First-principles data

Crystal & System & Method & Remark & Result \\
\hline
CH3CH(CH3)OH(a) → CH3C(CH3)OH(a) + H(a) on the Rh(111) surface with a preadsorbed chlorine density of 6.0 atoms/nm² & surface cell area 1.01 nm² & harmonic transition-state theory on optB88-vdW//rev-vdW-DF2 & the same calculation in rev-vdW-DF2 missed its lab check on clean surfaces' barriers; the barrier may be too high, as the path starts above the reactants' lowest state; the barrier may be too low, as DFT didn't follow the whole path; may be too fast, as any rise to the separated fragments isn't counted & log10 k_f(200 °C) in s⁻¹ 3.0; log10 k_f(300 °C) in s⁻¹ 4.6; log10 k_f(400 °C) in s⁻¹ 5.8 \\
reaction Ru(dmbd)(CO)3* → Ru(dmbd)(CO)2* + CO* on Ru(10-15) precovered with 11.8 H per nm² & 1.69 nm² cell, dmbd: 2,3-dimethylbutadiene & harmonic transition-state theory on RPBE//rev-vdW-DF2 & an adsorbed state may be short-lived; it may split as it lands; may be too fast, as any rise to the separated fragments isn't counted; the reactant is unbound in this method, so this means little & log10 k_f(200 °C) in s⁻¹ 11.4; log10 k_f(300 °C) in s⁻¹ 11.5; log10 k_f(400 °C) in s⁻¹ 11.6 \\
the reaction Mo((CH3)3CN)2(N(CH3)2)2* → Mo(CH3C(CH2)(CH3)N)((CH3)3CN)(N(CH3)2)2* + H* on Si-terminated tetragonal MoSi2(112) precovered with 4.8 Cl per nm² & 1.65 nm² cell & harmonic transition-state theory on optB88-vdW//rev-vdW-DF2 & the same calculation in rev-vdW-DF2 missed its lab check on clean surfaces' barriers; the surface itself rearranges; the layer rearranges into a higher form than its reference, and a lower one may exist; may be too fast, as any rise to the separated fragments isn't counted & log10 k_f(200 °C) in s⁻¹ -7.3; log10 k_f(300 °C) in s⁻¹ -3.7; log10 k_f(400 °C) in s⁻¹ -1.2; decadic logarithm of the reactive sticking coefficient at 300 °C in the absence of blocking by the layer -13.0 \\
Si3H8* → SiH3SiH2* + SiH3* on C54-TiSi2(111) (Si-terminated) with 1.7 C6H6/nm² preadsorbed & surface cell area 1.82 nm² & harmonic transition-state theory on RPBE//rev-vdW-DF2 & a pose with a barely broken bond is lower; an adsorbed state may be short-lived; it may split as it lands; the reactant is unbound in this method, so this means little & log10 k_f(200 °C) in s⁻¹ 3.0; log10 k_f(300 °C) in s⁻¹ 4.4; log10 k_f(400 °C) in s⁻¹ 5.4 \\
(CH3)3CN elimination from Mo((CH3)3CN)2(N(CH3)2)2* to Mo((CH3)3CN)(N(CH3)2)2* + (CH3)3CN* on Mo(110) with a CH3 precoverage of 5.7 per nm² & surface cell area 1.75 nm² & harmonic transition-state theory on optB88-vdW//rev-vdW-DF2 & the same calculation in rev-vdW-DF2 missed its lab check on clean surfaces' barriers; getting through the layer probably has a higher barrier; may be too fast, as any rise to the separated fragments isn't counted & log10 k_f(200 °C) in s⁻¹ -2.5; log10 k_f(300 °C) in s⁻¹ -1.0; log10 k_f(400 °C) in s⁻¹ 0.0; decadic logarithm of the reactive sticking coefficient at 300 °C in the absence of blocking by the layer -10.6 \\
elementary step CHCHCC(O)CH2CH2CC* + O* → CCHCC(O)CH2CH2CC* + OH* on Ir(100) & - & harmonic transition-state theory on optB88-vdW//rev-vdW-DF2 & the same calculation in rev-vdW-DF2 missed its lab check on barriers & log10 of the forward reaction rate per site in s⁻¹ at unit coverages and 200 °C 3.3; log10 of the forward reaction rate per site in s⁻¹ at unit coverages and 300 °C 5.0; log10 of the forward reaction rate per site in s⁻¹ at unit coverages and 400 °C 6.2; log10 of the reverse rate coefficient in s⁻¹ per surface site at 300 °C, for unit coverages of the reacting species 8.0 \\
reaction Ni(Me-amd)2* → Ni(CH3NC(CH3)NCH2)(Me-amd)* + H* on Ni/Si-terminated NiSi(111) precovered with 7.8 Ni per nm² & 1.54 nm² cell, Me-amd: N,N'-dimethylacetamidinate & harmonic transition-state theory on r2SCAN+rVV10//rev-vdW-DF2 & the same calculation in rev-vdW-DF2 missed its lab check on clean surfaces' barriers; the surface itself rearranges; may be too fast, as any rise to the separated fragments isn't counted & log10 k_f(200 °C) in s⁻¹ 6.3; log10 k_f(300 °C) in s⁻¹ 7.1; log10 k_f(400 °C) in s⁻¹ 7.7; log10 of the reactive sticking probability at 300 °C 0.0 \\
reaction Hf(NH3)Cp2Cl2* → Hf(NH3)Cp2Cl* + Cl* on Hf/N-terminated HfN(100) & - & harmonic transition-state theory on optB88-vdW//rev-vdW-DF2 & the same calculation in rev-vdW-DF2 missed its lab check on barriers; no saddle, as the path falls straight to the products & log10 k_f(200 °C) in s⁻¹ 9.6; log10 k_f(300 °C) in s⁻¹ 10.3; log10 k_f(400 °C) in s⁻¹ 10.7; log10 of the reverse rate coefficient in s⁻¹ per surface site at 300 °C, for unit coverages of the reacting species 5.8 \\